formula & case & method & remark & result \\
\hline
the reaction CNH* → NH* + C* on Si-terminated TiSi(210) (axes b < c < a) & - & harmonic transition-state theory on r²SCAN+rVV10//rev-vdW-DF2 & the same calculation in rev-vdW-DF2 missed its lab check on barriers & log10 k$_{fwd}$ (s⁻¹) at 200 °C 0.5; log10 k$_{fwd}$ (s⁻¹) at 300 °C 2.7; log10 k$_{fwd}$ (s⁻¹) at 400 °C 4.3 \\
reaction Mo(Cp)* + H* → Mo* + CpH* on Mo(321) & - & harmonic transition-state theory on r²SCAN+rVV10//rev-vdW-DF2 & the same calculation in rev-vdW-DF2 missed its lab check on barriers; the saddle is only one stage's, and another may be higher; DFT didn't follow the whole path & log₁₀(k$_1$/s⁻¹), forward step, per site with θ = 1 for each adsorbed reactant, T = 200 °C -7.5; log₁₀(k$_1$/s⁻¹), forward step, per site with θ = 1 for each adsorbed reactant, T = 300 °C -3.8; log₁₀(k$_1$/s⁻¹), forward step, per site with θ = 1 for each adsorbed reactant, T = 400 °C -1.2; log10(k$_{rev}$/s⁻¹) at 300 °C, per site at unit coverages 6.3 \\
dissociation of MoO$_2$(NH$_3$)Cl$_2$* into MoO$_2$Cl$_2$* and NH$_3$* on Mo/N-terminated β-Mo$_2$N(001) & - & harmonic transition-state theory on r²SCAN+rVV10//rev-vdW-DF2 & the same calculation in rev-vdW-DF2 missed its lab check on barriers & log10 k$_{fwd}$ (s⁻¹) at 200 °C 3.8; log10 k$_{fwd}$ (s⁻¹) at 300 °C 5.6; log10 k$_{fwd}$ (s⁻¹) at 400 °C 6.8 \\
the reaction Al(CH3)I2* → AlI2* + CH3* on Al-terminated Al3Ta(110) & - & harmonic transition-state theory on rev-vdW-DF2 & this method missed its lab check on barriers; the saddle has no imaginary mode on a rigid slab & log10 k$_{fwd}$ (s⁻¹) at 200 °C 5.6; log10 k$_{fwd}$ (s⁻¹) at 300 °C 6.8; log10 k$_{fwd}$ (s⁻¹) at 400 °C 7.6; log10(k$_{rev}$/s⁻¹) at 300 °C, per site at unit coverages 10.1; log₁₀ of the surface reaction probability per collision from the gas phase at 300 °C 0.0 \\
reaction Ru(C6H6)(chd)* → Ru(cyclo[CCHCHCHCHCH])(chd)* + H* on Ru(10-15) & chd: 1,3-cyclohexadiene & harmonic transition-state theory on rev-vdW-DF2 & this method missed its lab check on barriers & log10 k$_{fwd}$ (s⁻¹) at 200 °C 11.7; log10 k$_{fwd}$ (s⁻¹) at 300 °C 12.0; log10 k$_{fwd}$ (s⁻¹) at 400 °C 12.2; log10(k$_{rev}$/s⁻¹) at 300 °C, per site at unit coverages -6.0; log₁₀ of the surface reaction probability per collision from the gas phase at 300 °C 0.0 \\
fragmentation of adsorbed CCHCHCHCHC into CHCHCHC and CHC adspecies on Si-terminated TiSi$_2$(111), Strukturbericht C54 & - & harmonic transition-state theory on optB88-vdW//rev-vdW-DF2 & the same calculation in rev-vdW-DF2 missed its lab check on barriers; the barrier may be far too high, as the path may not begin at the reactant's lowest pose & log10 k$_{fwd}$ (s⁻¹) at 200 °C 1.6; log10 k$_{fwd}$ (s⁻¹) at 300 °C 3.6; log10 k$_{fwd}$ (s⁻¹) at 400 °C 5.0 \\
C$_2$H$_5$* → C$_2$H$_4$* + H* on Co/Si-terminated CoSi(100) & - & harmonic transition-state theory on RPBE//rev-vdW-DF2 & - & log10 k$_{fwd}$ (s⁻¹) at 200 °C 5.9; log10 k$_{fwd}$ (s⁻¹) at 300 °C 7.2; log10 k$_{fwd}$ (s⁻¹) at 400 °C 8.1; log10(k$_{rev}$/s⁻¹) at 300 °C, per site at unit coverages 7.4 \\
Co/Si-terminated CoSi$_2$(110): SiH$_2$OC(CH$_3$)(CHC(CH$_3$)(O))* -> SiHOC(CH$_3$)(CHC(CH$_3$)(O))* + H* & - & harmonic transition-state theory on RPBE//rev-vdW-DF2 & - & log10 k$_{fwd}$ (s⁻¹) at 200 °C 11.7; log10 k$_{fwd}$ (s⁻¹) at 300 °C 12.0; log10 k$_{fwd}$ (s⁻¹) at 400 °C 12.3; log10(k$_{rev}$/s⁻¹) at 300 °C, per site at unit coverages 13.1 \\
dissociation of adsorbed NO into adsorbed N and O on Rh(111) & - & harmonic transition-state theory on RPBE//rev-vdW-DF2 & - & log10 k$_{fwd}$ (s⁻¹) at 200 °C -4.6; log10 k$_{fwd}$ (s⁻¹) at 300 °C -1.5; log10 k$_{fwd}$ (s⁻¹) at 400 °C 0.6; log10(k$_{rev}$/s⁻¹) at 300 °C, per site at unit coverages -7.4 \\
reaction CH$_3$CH* + O* → CH$_3$C* + OH* on the Co(0001) surface & - & harmonic transition-state theory on RPBE//rev-vdW-DF2 & - & log₁₀(k$_1$/s⁻¹), forward step, per site with θ = 1 for each adsorbed reactant, T = 200 °C 2.1; log₁₀(k$_1$/s⁻¹), forward step, per site with θ = 1 for each adsorbed reactant, T = 300 °C 4.1; log₁₀(k$_1$/s⁻¹), forward step, per site with θ = 1 for each adsorbed reactant, T = 400 °C 5.5; log10(k$_{rev}$/s⁻¹) at 300 °C, per site at unit coverages 1.1 \\
H atom transfer from adsorbed Si$_3$H$_8$ to the Si-terminated NiSi$_2$(111) surface, leaving SiH$_3$SiHSiH$_3$* & - & harmonic transition-state theory on rev-vdW-DF2 & this method missed its lab check on barriers & log10 k$_{fwd}$ (s⁻¹) at 200 °C 7.9; log10 k$_{fwd}$ (s⁻¹) at 300 °C 8.7; log10 k$_{fwd}$ (s⁻¹) at 400 °C 9.3; log10(k$_{rev}$/s⁻¹) at 300 °C, per site at unit coverages 2.2; log₁₀ of the surface reaction probability per collision from the gas phase at 300 °C -3.5 \\
reaction Ti(CH3)CpCl2* → TiCpCl2* + CH3* on Al-terminated Al3Ti(110) & - & harmonic transition-state theory on optB88-vdW//rev-vdW-DF2 & the same calculation in rev-vdW-DF2 missed its lab check on barriers; the barrier may be far too high, as the path may not begin at the reactant's lowest pose; only an estimate, as no saddle converged & log10 k$_{fwd}$ (s⁻¹) at 200 °C 8.0; log10 k$_{fwd}$ (s⁻¹) at 300 °C 8.8; log10 k$_{fwd}$ (s⁻¹) at 400 °C 9.4; log10(k$_{rev}$/s⁻¹) at 300 °C, per site at unit coverages 2.1 \\
surface reaction Al(CH$_3$)$_2$* + TiF$_4$* → Al(CH$_3$)$_2$F* + TiF$_3$* on the Al-terminated γ-TiAl(110) surface & - & harmonic transition-state theory on rev-vdW-DF2 & this method missed its lab check on barriers & log₁₀(k$_1$/s⁻¹), forward step, per site with θ = 1 for each adsorbed reactant, T = 200 °C 7.1; log₁₀(k$_1$/s⁻¹), forward step, per site with θ = 1 for each adsorbed reactant, T = 300 °C 8.0; log₁₀(k$_1$/s⁻¹), forward step, per site with θ = 1 for each adsorbed reactant, T = 400 °C 8.6; log10(k$_{rev}$/s⁻¹) at 300 °C, per site at unit coverages 11.0 \\
scission of chemisorbed CH$_3$C(C)OH into adsorbed CH$_3$C(C)O and adsorbed H on CsCl-type RuSi(110) with Ru/Si termination & - & harmonic transition-state theory on rev-vdW-DF2 & this method missed its lab check on barriers & log10 k$_{fwd}$ (s⁻¹) at 200 °C 8.9; log10 k$_{fwd}$ (s⁻¹) at 300 °C 9.7; log10 k$_{fwd}$ (s⁻¹) at 400 °C 10.3; log10(k$_{rev}$/s⁻¹) at 300 °C, per site at unit coverages 8.8 \\
Al(C$_2$H$_5$)$_3$* dissociation to Al(C$_2$H$_5$)$_2$* + C$_2$H$_5$* on RuAl(100)-Al & - & harmonic transition-state theory on r²SCAN+rVV10//rev-vdW-DF2 & the same calculation in rev-vdW-DF2 missed its lab check on barriers & log10 k$_{fwd}$ (s⁻¹) at 200 °C 3.7; log10 k$_{fwd}$ (s⁻¹) at 300 °C 5.4; log10 k$_{fwd}$ (s⁻¹) at 400 °C 6.6; log10(k$_{rev}$/s⁻¹) at 300 °C, per site at unit coverages 8.4; log₁₀ of the surface reaction probability per collision from the gas phase at 300 °C 0.0 \\
IrH(PF$_3$)$_2$* → IrH(PF$_3$)* + PF$_3$* on Ir(111) & - & harmonic transition-state theory on RPBE//rev-vdW-DF2 & the saddle has no imaginary mode on a rigid slab & log10 k$_{fwd}$ (s⁻¹) at 200 °C 5.7; log10 k$_{fwd}$ (s⁻¹) at 300 °C 6.9; log10 k$_{fwd}$ (s⁻¹) at 400 °C 7.7; log10(k$_{rev}$/s⁻¹) at 300 °C, per site at unit coverages 6.5 \\